Calculated properties

With r2SCAN, we obtain for a neutral v_Sc center in Sc2Mg3Cu2 in No. 65 (μ_Sc at the Sc-rich limit) (remark: ends as Mg on Sc's site beside a vacancy of Mg) a change in total magnetization of 0.0 μ_B. Calculations on a F_O center in C9H8O4S in No. 2 (Wyckoff position 2i (0.24, 0.61, 0.89), chemical potentials set by the decomposition products) with r2SCAN+rVV10 with HSE06 band edges yield a formation energy in the +1 charge state with the Fermi level at the valence band maximum of 0.66 eV.